Simulation summary

DFT-HSE06 predicts that an O vacancy near the interface of amorphous Al2O3 on amorphous In3GaZn2O8 (3.9 Å into the amorphous In3GaZn2O8 from interface 1, at a site bonded to 1 Ga + 2 In + 1 Zn) (remark: one site in one model; one charge is only metastable; the defect moves or rebonds away from this site; not converged with the cell's size; a charge may be bound only by the small cell; a lower structure may be missing; this method missed its lab check; includes rebonding) has an unrelaxed trap level (+1 → +2, initial-state geometry) above the valence band top of amorphous In<sub>3</sub>GaZn<sub>2</sub>O<sub>8</sub> of 1.14 eV and an offset ΔQ of the potential energy minima in the configuration coordinate diagram, +2/+1 of 35.3 amu^½ Å.